Calculated properties

Crystal & Symmetry & Method & Result \\
\hline
cesium rhenium nitride Cs5Re2N6 & C2/c & r2SCAN+rVV10 & electric field gradient (EFG) V_zz at rhenium nuclei 21.8 ×10²¹ V/m²; η_Q(Re) 0.54; Re quadrupolar coupling magnitude 1022 MHz; frequency of the uppermost Re NQR line 292 MHz \\
Ba-Pt-In compound BaPtIn2 & Cmcm & r²SCAN & Bader volume averaged over Ba sites 27.9 Å3; Bader volume averaged over Pt sites 27.8 Å3; Bader volume averaged over In sites 26.3 Å3 \\